Simulation summary

At the r2SCAN+rVV10 level, a 2-atom Pt cluster on Ru(0001), with a full layer of H in fcc hollows (lowest-energy isomer located, incl. any surface reaction) (remark: it reacts with the surface, and a lower structure may well be missing) shows a shortest Pt-Pt distance in the cluster of 2.68 Å, a minimum distance to surface H atoms of 1.56 Å, an overall charge state of the cluster from Bader charge analysis of -0.14 e, a ms of the cluster (Hirshfeld, net) of 0.0 Bohr magnetons and an energy to detach the cluster from the support with its shape held frozen (positive if bound) of 7.91 eV. According to PBEsol, Pt_3/TiN(111)-Ti (clean surface, Ti-terminated) (lowest in energy among the flat-lying isomers) (remark: includes a change of the slab's own moment; the slab's magnetism may be an artefact) has a shortest Pt-Pt distance in the cluster of 2.82 Å, a minimum distance to surface Ti atoms of 2.44 Å, an overall charge state of the cluster from Bader charge analysis of -2.98 e, a ms of the cluster (Hirshfeld, net) of 0.0 Bohr magnetons and an energy to detach the cluster from the support with its shape held frozen (positive if bound) of 17.28 eV. At the r2SCAN+rVV10 level, Pt_6 adsorbed on a 2D h-BN monolayer (lowest in energy among the flat-lying isomers) (remark: the program warned about an electronic state; the flat form isn't level) shows a shortest Pt-Pt distance in the cluster of 2.43 Å, a minimum distance to surface B atoms of 2.36 Å, an overall charge state of the cluster from Bader charge analysis of -0.08 e, a ms of the cluster (Hirshfeld, net) of 4.0 Bohr magnetons and an energy to detach the cluster from the support with its shape held frozen (positive if bound) of 1.62 eV. According to r2SCAN+rVV10, a 4-atom Pt cluster on bare ZrN(100) (lowest flat-lying form) has a shortest Pt-Pt distance in the cluster of 2.56 Å, a minimum distance to surface Zr atoms of 2.60 Å, an overall charge state of the cluster from Bader charge analysis of -2.98 e, a ms of the cluster (Hirshfeld, net) of 0.0 Bohr magnetons and an energy to detach the cluster from the support with its shape held frozen (positive if bound) of 14.83 eV. At the r2SCAN+rVV10 level, 5-atom Pt cluster on the Cu(111) surface (lowest in energy among the flat-lying isomers) shows a shortest Pt-Pt distance in the cluster of 2.56 Å, a minimum distance to surface Cu atoms of 2.49 Å, an overall charge state of the cluster from Bader charge analysis of -1.38 e, a ms of the cluster (Hirshfeld, net) of 0.9 Bohr magnetons and an energy to detach the cluster from the support with its shape held frozen (positive if bound) of 12.48 eV. According to r2SCAN+rVV10, Pt5 cluster on defective freestanding 1L-MoS2, with 1 of every 16 top-face S atoms missing (most stable isomer not lying flat on the surface) has a shortest Pt-Pt distance in the cluster of 2.53 Å, a minimum distance to surface S atoms of 2.21 Å, an overall charge state of the cluster from Bader charge analysis of -0.29 e, a ms of the cluster (Hirshfeld, net) of 1.9 Bohr magnetons and an energy to detach the cluster from the support with its shape held frozen (positive if bound) of 8.71 eV. At the r2SCAN+rVV10 level, Pt_5 on clean α-Al2O3(0001) (lowest in energy among the flat-lying isomers) (remark: the flat form isn't level) shows a shortest Pt-Pt distance in the cluster of 2.46 Å, a minimum distance to surface O atoms of 2.11 Å, an overall charge state of the cluster from Bader charge analysis of -0.68 e, a ms of the cluster (Hirshfeld, net) of 0.0 Bohr magnetons and an energy to detach the cluster from the support with its shape held frozen (positive if bound) of 6.68 eV. At the r2SCAN+rVV10 level, 3-atom Pt cluster on the Ta(110) surface (lowest in energy among the flat-lying isomers) shows a shortest Pt-Pt distance in the cluster of 2.86 Å, a minimum distance to surface Ta atoms of 2.53 Å, an overall charge state of the cluster from Bader charge analysis of -2.85 e, a ms of the cluster (Hirshfeld, net) of 0.0 Bohr magnetons and an energy to detach the cluster from the support with its shape held frozen (positive if bound) of 18.41 eV. According to r2SCAN+rVV10, a 5-atom Pt cluster on bare wurtzite ZnO(10-10) (lowest flat-lying form) (remark: the flat form isn't level) has a shortest Pt-Pt distance in the cluster of 2.49 Å, a minimum distance to surface O atoms of 2.06 Å, an overall charge state of the cluster from Bader charge analysis of -0.10 e, a ms of the cluster (Hirshfeld, net) of 0.0 Bohr magnetons and an energy to detach the cluster from the support with its shape held frozen (positive if bound) of 7.60 eV.